Computed values

According to DFT (PBEsol), the NbMoN3(112) surface [#63] has a surface energy per unit area of 1.24 J m⁻². At the DFT (r2SCAN) level, the Nb6PdAu(210) surface [#200] shows a work function of 4.10 eV. According to r2SCAN+U+rVV10, CuGeO3 [#59] has a net magnetization of 0.00 μB/atom. At the DFT (r2SCAN) level, MnHf3Ti7WO24 [P1] shows a crystallographic density Dx of 5.94 g/cm3, a decomposition energy ΔEd (compound minus competing phases) of 53 meV atom⁻¹ and an E_coh per atom of 6.87 eV atom⁻¹. At the hybrid DFT (HSE06) level, chalcopyrite CuBSe2 [#122] shows a calculated energy band gap of 2.36 eV. According to DFT (r2SCAN), Zr2Ga [P63/mmc] has a net magnetization of 0.00 μB/atom. According to DFT (r2SCAN), Zn3In2O6 [#11] has a shear modulus μ of 42 GPa and a modulus of elasticity in tension of 116 GPa. At the r2SCAN+rVV10 level, BiMg2O3(OH)3 [#8] shows a net magnetization of 0.00 μB/atom. At the DFT (r2SCAN) level, YZr2N5 [#123] shows a weighted surface energy of the Wulff shape of 0.86 J m⁻², a Wulff area fraction of the main facet family of 38 %, a degree of flatness of the equilibrium particle shape of 1.54, a crystal elongation from the Wulff construction of 1, a sphericity Ψ of the equilibrium particle shape of 0.84 and an energy of formation of a 5 nm nanocrystal of -1.200 eV atom⁻¹. According to r2SCAN+rVV10, the CaFe2O4-type BaLa2O4(101) surface has a surface energy per unit area of 1.06 J m⁻². According to r2SCAN+rVV10, NaSn6Ge24MoTe32 [#8] has a crystallographic density Dx of 6.11 g/cm3, an E_coh per atom of 3.29 eV atom⁻¹ and a DOS at EF of 0.18 per eV per atom. According to r2SCAN, of the electrons alone, at long wavelengths, Rb3Sc2AlF12 [P-1] has a refraction index of 1.427 and a Δn of 0.013. In the lab, Hf3N4 (phase not stated) shows a bulk modulus of 227 GPa. According to DFT (r2SCAN), Hf3N4 [I-43m] has a compression modulus of 178 GPa. According to DFT (r2SCAN), γ′-Ni4N (remark: the magnetic order is undecided) has a net magnetization of 0.17 μB/atom. At the r2SCAN+rVV10 level, CsAlSi [#129] shows a crystallographic density Dx of 3.72 g/cm3, an E_coh per atom of 3.26 eV atom⁻¹ and a DOS at EF of 0.167 per eV per atom. According to hybrid DFT (HSE06), MoTeSe [#159] has a calculated smallest valence-to-conduction band separation at the same k-point of 1.42 eV.